crystal & space group & case & theory & remark & result & experiment \\
\hline
YScMn$_2$CSi$_2$ (010) & Cm, monoclinic & 3.7 Å film & r²SCAN & - & average nearest-neighbor distance 2.120 Å; extent of the slab's atomic coordinates along the surface normal 2.277 Å; shortest interatomic contact 1.848 Å & - \\
SrNiH$_6$ (11$\bar{2}$0) & R$\bar{3}$m, rhombohedral & 4.7 Å film & HSE & - & E$_{vac}$ − E$_{VBM}$ 6.5 eV & - \\
In$_6$NP$_5$ & P3m1, trigonal & N$_\text{In}$[0] (site 1 of 6), 36-atom cell & r²SCAN & - & average outward relaxation of the first-neighbor shell around the defect -0.431 Å; greatest distance moved by any host atom 0.543 Å & - \\
CaIrGa$_6$ & P4/mmm, tetragonal & - & HSE & - & calculated band gap 0.0 eV & - \\
Zr$_5$Mo & P$\bar{1}$, triclinic & - & HSE & - & calculated band gap 0.0 eV & - \\
WAl5 & P6322 & - & vdW-DF2 & - & density of electronic states g(E) within roughly 0.4 eV on either side of the Fermi level 0.189 states/eV per atom & - \\
Ta2NbP & Cmcm & (010) surface, 4.8 Å film & GGA-PBEsol & - & density of electronic states g(E) within roughly 0.2 eV on either side of the Fermi level 1.157 states/eV per atom & - \\
Nb5CrMn4 & P4/mmm & (110) surface, 6.4 Å film & HSE & - & density of electronic states g(E) within roughly 0.2 eV on either side of the Fermi level 0.494 states/eV per atom; spin polarization P close to the Fermi level -22.74 %; maximum spin magnetic moment on a single atom 3.628 Bohr magnetons & - \\
Sc$_2$Co$_3$Pt & R$\bar{3}$m, rhombohedral & Pt$_\text{Co}$[0], 24-atom cell & DFT-LDA & - & density of electronic states g(E) within roughly 0.4 eV on either side of the Fermi level 1.107 states/eV per atom; spin polarization P close to the Fermi level -22.91 %; total spin magnetic moment of the cell 6.826 Bohr magnetons; maximum spin magnetic moment on a single atom 0.732 Bohr magnetons & - \\
Cs$_2$GeF$_2$Br$_4$ & I4/mmm, tetragonal & - & GGA-PBEsol & - & E$_{form}$ -1.8 eV atom⁻¹ & - \\
ZrSn$_2$SSe$_5$ & Cm, monoclinic & two-dimensional crystal, 2 layers & r2SCAN+D3(BJ) & - & cleavage energy 0.3 J/m² & - \\
ZrCoPt$_2$ (100) & I4/mmm, tetragonal & 7.8 Å film & HSE & - & electron work function 4.4 eV & - \\
BaZn2Al & R-3m & - & r²SCAN & - & cell volume per atom 25 A^3/atom & - \\
tin(IV) sulfide (110) & I$\bar{4}$2d, tetragonal & 10.1 Å film & MS0 & - & calculated band gap 2.0 eV & bulk SnS2 (berndtite, P-3m1): band gap = 2.1 eV \\
Hf2TaSe3Te3 & P3m1 & neutral Se-on-Te antisite (site 3 of 3), 36-atom cell & rVV10 & - & density of electronic states g(E) within roughly 0.4 eV on either side of the Fermi level 0.376 states/eV per atom & - \\
TiAl3-type Pd$_3$In & - & Ag$_\text{Pd}$ (site 1 of 2), 1 in 24 & MACE-MPA-0 (machine-learned potential) & - & energy of substitution 0.3 eV & - \\
Ti$_3$Pd & Pm$\bar{3}$n, cubic & Hg$_\text{Pd}$, 1 in 8 & rev-vdW-DF2 & doubtful: it includes the strain energy of another functional's geometry & energy of substitution 0.9 eV & - \\
Cs4Cu2SbBi & Amm2 & Zn substituting for Cu, 1 in 8 & B3LYP & - & calculated largest spacing between adjacent energy levels near the Fermi level 0.889 eV; calculated energy separation between the highest filled and lowest empty states 0.658 eV; total spin magnetic moment of the cell 1 Bohr magnetons; maximum spin magnetic moment on a single atom 0.067 Bohr magnetons & - \\
SrPdTe & P$\bar{6}$m2, hexagonal & V$_\text{Te}$[0] (site 2 of 2), 36-atom cell, from the pure elements & GGA-PBEsol & - & defect formation enthalpy ΔH$_f$ 3.4 eV & - \\
InSbSe & Pm, monoclinic & - & HSE06+D3 & - & calculated band gap 1.4 eV & - \\
Hf$_2$N$_2$Se & Immm, orthorhombic & P$_\text{Se}$, 1 in 5 & GGA-PBEsol & - & total spin magnetic moment of the cell 1 Bohr magnetons; maximum spin magnetic moment on a single atom 0.432 Bohr magnetons & - \\
Hf2CN & P4/nmm & (100) surface, 9.7 Å film & r2SCAN+SOC & - & density of electronic states g(E) within roughly 0.2 eV on either side of the Fermi level 0.370 states/eV per atom & - \\
Mg2OS & Pmmn & neutral S interstitial, 32-atom cell, from the pure elements & AM05 & doubtful: it includes the strain energy of another functional's geometry & defect formation enthalpy ΔH$_f$ 2.5 eV & - \\
InB$_5$P$_3$As$_3$ & Cm, monoclinic & V$_\text{B}$[0] (site 2 of 5), 36-atom cell, from the pure elements & HSE & doubtful: it includes the strain energy of another functional's geometry & defect formation enthalpy ΔH$_f$ 0.2 eV & - \\